hydroxylated α-cristobalite SiO2(101) (single silanols, 4.9 OH/nm²), band of the bend of OH bonded to Si (mixed with the motion of the slab's own bonds; Si-O stretch of OH bonded to Si; the higher in wavenumber of 2 such; 3 modes per cell) at the reacting site before the step O-H* + HfCl4 → O-HfCl3* + HCl, 1.6 nm² cell by rev-vdW-DF2 (remark: such values missed their lab check in r2SCAN+rVV10) → intensity-weighted average harmonic wavenumber 976 cm-1
diamond cubic Si [Fd-3m], Al on Si's site next to C on Si's site, charge -1, C3v symmetry, local vibrational mode: the highest of 2, 2-fold degenerate by HSE06 at r2SCAN's lattice → ω_harm (64-site cell, 1 k-point) 644 cm-1